Simulation summary

Ag3SiF7 (space group Cm), Au substituting for Ag (3-fold site), 1 in 9
functional: PET-OMat-S (machine-learned potential)
substitution energy E_sub: 1.1 eV

ordered Mg₀.₂Zn₀.₈S₀.₈Se₀.₂ (space group Imm2), Ga at the Mg position (GaMg), 1 out of 5
functional: HSE06
remark: doubtful: the cell isn't fully relaxed
substitution energy E_sub: 3.1 eV

Ti₆MnP₂ (space group P31m), W at the Ti position (WTi) (12-fold site), 1 out of 18
functional: r2SCAN-L
remark: doubtful: it includes the strain energy of another functional's geometry
substitution energy E_sub: 0.4 eV

Ca₃Pt₄Ga₄ (space group I4̄2m), Hg at the Ga position (HgGa), 1 out of 12
functional: r2SCAN+SOC
remark: doubtful: it includes the strain energy of another functional's geometry
substitution energy E_sub: 1.2 eV

BSi₂P (space group I4̄2d), Al at the B position (AlB), 1 out of 10
functional: GGA-PBEsol
substitution energy E_sub: 1.9 eV

BaTiAs₂O₈ (space group P3̄), Cl at the O position (ClO) (4-fold site), 1 out of 24
functional: r2SCAN+rVV10
substitution energy E_sub: 2.2 eV

Sb₂STe₂ (space group R3̄m), Cd at the Sb position (CdSb), 1 out of 14
functional: rVV10
substitution energy E_sub: 0.1 eV

La3MnGaSe7 (space group P63), Cl substituting for Se (site 2 of 3), 1 in 28
functional: GGA-PBEsol
remark: not the ground state
substitution energy E_sub: -0.5 eV

beta-gallium sesquiselenide (space group Cc), Sc at the Ga position (ScGa) (site 2 of 2), 1 out of 20
functional: HSE06
substitution energy E_sub: -2.1 eV

α-SrCN2 (space group Pnma), Pb substituting for Sr, 1 in 8
functional: PBEsol+D3
remark: doubtful: it includes the strain energy of another functional's geometry
substitution energy E_sub: 4.3 eV

TiSnS₂Se₂ (space group Cm), P at the S position (PS) (site 3 of 3), 1 out of 12
functional: LDA
remark: doubtful: it includes the strain energy of another functional's geometry
substitution energy E_sub: 1.8 eV

SrPt₄In (space group F4̄3m), Al at the In position (AlIn), 1 out of 4
functional: LDA
substitution energy E_sub: 0.3 eV